Computed values

| formula | system | method | remark | result |
|---|---|---|---|---|
| reaction Sc(Me-amd)3* → Sc(CH3NC(CH3)NCH2)(Me-amd)2* + H* on Al/Sc-terminated Al3Sc(111) precovered with 6.9 CH3 per nm² | 2.03 nm² cell, Me-amd: N,N'-dimethylacetamidinate | optB88-vdW//rev-vdW-DF2 | the same calculation in rev-vdW-DF2 missed its lab check on clean surfaces' barriers | activation barrier from the adsorbed reactant 1.52 eV; energy of the transition state relative to the gas-phase reactant 0.29 eV |
| the reaction HCOOH* → COOH* + H* on Rh(100) | - | RPBE//rev-vdW-DF2 | - | activation barrier from the adsorbed reactant 0.56 eV; energy of the transition state relative to the gas-phase reactant 0.39 eV |
| MoO₂F₂* → MoO₂F* + F* on Mo(110) precovered with 7.1 CH₃/nm² | surface cell area 1.12 nm² | optB88-vdW//rev-vdW-DF2 | the same calculation in rev-vdW-DF2 missed its lab check on clean surfaces' barriers; the barrier may be too high, as the path starts above the reactants' lowest state; the saddle has no imaginary mode on a rigid slab | activation barrier from the adsorbed reactant 0.95 eV; energy of the transition state relative to the gas-phase reactant -2.06 eV; energy of the transition state less that on the clean surface, both relative to the gas 1.61 eV |
| loss of one H atom from adsorbed CH₃CHCH to the surface, forming CH₂CHCH* and H*, on Al-terminated NiAl(100) | - | optB88-vdW//rev-vdW-DF2 | the same calculation in rev-vdW-DF2 missed its lab check | activation barrier from the adsorbed reactant 1.02 eV |
| the reaction Ir(EtCp)(cod)* → Ir(cyclo[CCH2CH2CHCHCH2CH2CH])(EtCp)* + H* on Ir(111) precovered with 5.6 CO per nm² | 1.61 nm² cell, cod: 1,5-cyclooctadiene | rev-vdW-DF2 | this method missed its lab check on clean surfaces' barriers; the barrier may be too high, as the path starts above the reactants' lowest state | activation barrier from the adsorbed reactant 1.09 eV; energy of the transition state less that on the clean surface, both relative to the gas 0.50 eV |
| the reaction Ni(CO)4* → Ni(CO)3* + CO* on Si-terminated NiSi2(111) precovered with 15.6 Ni per nm² | 1.15 nm² cell | r²SCAN+rVV10//rev-vdW-DF2 | the same calculation in rev-vdW-DF2 missed its lab check on clean surfaces' barriers; an adsorbed state may be short-lived; it may split as it lands; the saddle is mainly another motion than the bond's breaking | activation barrier from the adsorbed reactant 0.09 eV |
| decomposition of SiH₃I* into SiH₂I* and H* over Ni/Si-terminated NiSi(010) (lattice constants ordered b < a < c) | - | rev-vdW-DF2 | this method missed its lab check; it probably has a faster way to split | activation barrier from the adsorbed reactant 0.07 eV; energy of the transition state relative to the gas-phase reactant -1.10 eV |
| reaction TiCpCl* → TiCl* + (Cp)* on Si/Ti-terminated C54-TiSi2(131) (axes a < b < c) | - | optB88-vdW//rev-vdW-DF2 | the same calculation in rev-vdW-DF2 missed its lab check; the saddle has no imaginary mode on a rigid slab; the surface itself rearranges; DFT didn't follow the whole path | activation barrier from the adsorbed reactant 1.27 eV |
| the reaction HCOOH* → CHOH* + O* on Ru(10-15) precovered with 2.4 Me-amd per nm² | 1.69 nm² cell, Me-amd: N,N'-dimethylacetamidinate | rev-vdW-DF2 | this method missed its lab check on clean surfaces' barriers | activation barrier from the adsorbed reactant 0.60 eV; reverse activation barrier from the separately adsorbed products 1.36 eV |
| the reaction CH4* → CH3* + H* on Si-terminated IrSi(011) (axes b < a < c) precovered with 8.9 CH3 per nm² | 1.57 nm² cell | r²SCAN+rVV10//rev-vdW-DF2 | the same calculation in rev-vdW-DF2 missed its lab check on clean surfaces' barriers; the layer rearranges into a lower form than its reference; the layer has a lower arrangement that the search missed; counts from the reactant's rearranged layer; the top may be too high, as its layer is in a higher form than the reactant's | activation barrier from the adsorbed reactant 1.88 eV |
| the reaction Si3H8* → SiH3SiH2* + SiH3* on Co/Si-terminated CoSi(100) precovered with 3.4 CH2CHCH2 per nm² | 1.17 nm² cell | optB88-vdW//rev-vdW-DF2 | the same calculation in rev-vdW-DF2 missed its lab check on clean surfaces' barriers; the layer rearranges into a higher form than its reference, and a lower one may exist; it may split as it lands; the barrier may be far too high, as the path may not begin at the reactant's lowest pose; a lower path, on which other bonds change too, may exist | activation barrier from the adsorbed reactant 2.42 eV |
| adsorbed CHCHCHCHC → adsorbed CCHCHCHC + adsorbed H on θ-CuAl₂(101) with Al/Cu termination | - | optB88-vdW//rev-vdW-DF2 | the same calculation in rev-vdW-DF2 missed its lab check; the surface itself rearranges | activation barrier from the adsorbed reactant 1.31 eV |
| the reaction CH3CCH3* → CH3CCH2* + H* on Al/Cu-terminated η2-CuAl(001) (axes b < c < a) | - | r²SCAN+rVV10//rev-vdW-DF2 | the same calculation in rev-vdW-DF2 missed its lab check | activation barrier from the adsorbed reactant 1.06 eV |
| RhCl(CO)(ad) → RhCl(ad) + CO(ad) on RhSi(011) (MnP prototype, axis lengths b < a < c, Si-terminated) with Si precoverage 15.2 nm⁻² | surface cell area 1.58 nm² | RPBE//rev-vdW-DF2 | an adsorbed state may be short-lived; the barrier may be too high, as the path starts above the reactants' lowest state | activation barrier from the adsorbed reactant 1.22 eV |
| reaction cyclo[CH(SiI)CHCHCHCH]* → cyclo[CH(Si)CHCHCHCH]* + I* on Si-terminated Mo₅Si₃(110) | - | optB88-vdW//rev-vdW-DF2 | the same calculation in rev-vdW-DF2 missed its lab check; a bond is so stretched that an adsorbate may be little more than its pieces; the barrier may be far too high, as the path may not begin at the reactant's lowest pose | activation barrier from the adsorbed reactant 0.44 eV |
| the reaction SiH2* → SiH* + H* on Pt(111) | - | r²SCAN+rVV10//rev-vdW-DF2 | the same calculation in rev-vdW-DF2 missed its lab check; the saddle is mainly another motion than the bond's breaking; the top lies below the separated reactants or products | activation barrier from the adsorbed reactant -0.01 eV |
| reaction AlH3(N(CH3)3)* → AlH3* + N(CH3)3* on Al-terminated Al3Ta(110) precovered with 7.2 Cl per nm² | surface cell area 1.4 nm² | rev-vdW-DF2 | this method missed its lab check on clean surfaces' barriers; the surface itself rearranges; an adsorbed state may be short-lived; the layer has a lower arrangement that the search missed; may include a further rebuilding of the surface; further bonds break past the saddle | activation barrier from the adsorbed reactant 1.24 eV |
| reaction CoCp(CO)2* → Co(CO)2* + (Cp)* on Si-terminated CoSi2(111) precovered with 16.1 Si per nm² | surface cell area 1.49 nm² | r²SCAN+rVV10//rev-vdW-DF2 | the same calculation in rev-vdW-DF2 missed its lab check on clean surfaces' barriers; DFT didn't follow the whole path | activation barrier from the adsorbed reactant 0.47 eV; energy of the transition state relative to the gas-phase reactant -0.63 eV |
| dissociation of adsorbed Zr(CH₃)Br₃ into adsorbed ZrBr₃ and CH₃ on the Al-terminated (110) surface of D0₂₃ ZrAl₃ | - | RPBE//rev-vdW-DF2 | the saddle has no imaginary mode on a rigid slab | activation barrier from the adsorbed reactant 0.49 eV |
| Al–Cl bond cleavage in adsorbed AlCpCl2 to AlCpCl* + Cl* on CoAl(110) with mixed Al/Co termination | - | rev-vdW-DF2 | this method missed its lab check; an adsorbate's ring lies on the surface, and has nearly left its metal | activation barrier from the adsorbed reactant 0.07 eV |
| the reaction CH3CH2CH2N(CH3)CH3* → CH3CHCH2N(CH3)CH3* + H* on Al-terminated Ni2Al3(10-11) | - | r²SCAN+rVV10//rev-vdW-DF2 | the same calculation in rev-vdW-DF2 missed its lab check | activation barrier from the adsorbed reactant 1.03 eV; energy of the transition state relative to the gas-phase reactant -0.20 eV |
| reaction H2* → 2 H* on Si-terminated PtSi(011) (axes b < a < c) precovered with 5.1 H per nm² | surface cell area 1.58 nm² | rev-vdW-DF2 | this method missed its lab check on clean surfaces' barriers | activation barrier from the adsorbed reactant 0.73 eV; reverse activation barrier from the separately adsorbed products 0.55 eV; energy of the transition state relative to the gas-phase reactant 0.66 eV; energy of the transition state less that on the clean surface, both relative to the gas 0.29 eV |
| HCl* dissociation to Cl* + H* on Si-terminated tetragonal WSi₂(112) at a preadsorbed Cl density of 8.0 nm⁻² | surface cell area 1.24 nm² | rev-vdW-DF2 | this method missed its lab check on clean surfaces' barriers; the surface itself rearranges; the layer rearranges into a lower form than its reference; the layer has a lower arrangement that the search missed; counts from the reactant's rearranged layer; may include a further rebuilding of the surface | activation barrier from the adsorbed reactant 0.56 eV |
| the reaction SiH2CH3* → CH3* + SiH2* on Mo/Si-terminated tetragonal MoSi2(110) | - | rev-vdW-DF2 | this method missed its lab check | activation barrier from the adsorbed reactant 1.10 eV |
| reaction TiO(CH3CH(CH3)O)3* → Ti(CH3CH(CH3)O)3* + O* on N/Ti-terminated TiN(100) | - | optB88-vdW//rev-vdW-DF2 | the same calculation in rev-vdW-DF2 missed its lab check | activation barrier from the adsorbed reactant 2.50 eV |
| the reaction (CH3)3CNH2* → CH3C(CH2)(CH3)NH2* + H* on Co(0001) | - | optB88-vdW//rev-vdW-DF2 | the same calculation in rev-vdW-DF2 missed its lab check | activation barrier from the adsorbed reactant 0.94 eV; energy of the transition state relative to the gas-phase reactant -0.27 eV |
| SiH₂Cl(ads) → SiH₂(ads) + Cl(ads) on Ti₅Si₃(0001) with mixed Si/Ti termination | - | optB88-vdW//rev-vdW-DF2 | the same calculation in rev-vdW-DF2 missed its lab check; the program warned about an electronic state; the barrier may be too low, as DFT didn't follow the whole path | activation barrier from the adsorbed reactant 0.38 eV |
| AlH(CH₃)₂Cl(ads) → AlH(CH₃)₂(ads) + Cl(ads) on RuAl(110) with mixed Al/Ru termination | - | optB88-vdW//rev-vdW-DF2 | the same calculation in rev-vdW-DF2 missed its lab check; the saddle is mainly another motion than the bond's breaking; further bonds break past the saddle | activation barrier from the adsorbed reactant 0.00 eV |